- Cu2SnTe3 (space group Imm2, No. 44), (101) facet: the study of adsorption in BEEF-vdW (on RPBE's structures) spread of the adsorption energy of H over BEEF-vdW's ensemble 0.07 eV
- V3Cr2 (space group I4/mmm, No. 139), (001) facet: the study of adsorption in BEEF-vdW (on RPBE's structures) spread of the adsorption energy of H over BEEF-vdW's ensemble 0.09 eV
- Zr5B6 (space group Cmmm, No. 65), (010) facet: the study of adsorption in BEEF-vdW (on RPBE's structures) spread of the adsorption energy of H over BEEF-vdW's ensemble 0.10 eV, spread of the adsorption energy of OH over BEEF-vdW's ensemble 0.23 eV, spread of the adsorption energy of H less that of OH over BEEF-vdW's ensemble 0.15 eV
- PdGeTe (space group Pca2_1, No. 29), (010) facet: the study of adsorption in BEEF-vdW (on RPBE's structures) spread of the adsorption energy of H over BEEF-vdW's ensemble 0.14 eV, spread of the adsorption energy of S over BEEF-vdW's ensemble 0.15 eV, spread of the adsorption energy of H less that of S over BEEF-vdW's ensemble 0.09 eV
- Ti2CBi (space group P6_3/mmc, No. 194), (0001) facet: the study of adsorption in BEEF-vdW (on RPBE's structures) spread of the adsorption energy of H over BEEF-vdW's ensemble 0.13 eV, spread of the adsorption energy of OH over BEEF-vdW's ensemble 0.36 eV, spread of the adsorption energy of H less that of OH over BEEF-vdW's ensemble 0.27 eV
- Au2HfAl (space group Fm-3m, No. 225), (110) facet: the study of adsorption in BEEF-vdW (on RPBE's structures) spread of the adsorption energy of H over BEEF-vdW's ensemble 0.11 eV, spread of the adsorption energy of CO over BEEF-vdW's ensemble 0.29 eV, spread of the adsorption energy of H less that of CO over BEEF-vdW's ensemble 0.20 eV
- TiAsTe (space group Immm, No. 71), (011) facet: the study of adsorption in BEEF-vdW (on RPBE's structures) spread of the adsorption energy of H over BEEF-vdW's ensemble 0.18 eV, spread of the adsorption energy of S over BEEF-vdW's ensemble 0.16 eV, spread of the adsorption energy of H less that of S over BEEF-vdW's ensemble 0.32 eV
- Zr3Be2B4 (space group C2/m, No. 12), (310) facet: the study of adsorption in BEEF-vdW (on RPBE's structures) spread of the adsorption energy of H over BEEF-vdW's ensemble 0.10 eV, spread of the adsorption energy of OH over BEEF-vdW's ensemble 0.28 eV, spread of the adsorption energy of H less that of OH over BEEF-vdW's ensemble 0.20 eV
- Pt4Cu3Al (space group I4/mmm, No. 139), (114) facet, slab: large: the study of adsorption in BEEF-vdW (on RPBE's structures) spread of the adsorption energy of H over BEEF-vdW's ensemble 0.09 eV, spread of the adsorption energy of S over BEEF-vdW's ensemble 0.20 eV, spread of the adsorption energy of H less that of S over BEEF-vdW's ensemble 0.15 eV
- ZrTi2S (space group Cmcm, No. 63), (010) facet: the study of adsorption in BEEF-vdW (on RPBE's structures) spread of the adsorption energy of H over BEEF-vdW's ensemble 0.10 eV
- Ti4SiN2 (space group Cmcm), (130) surface: the study of adsorption in BEEF-vdW (on RPBE's structures) spread of the adsorption energy of H over BEEF-vdW's ensemble 0.09 eV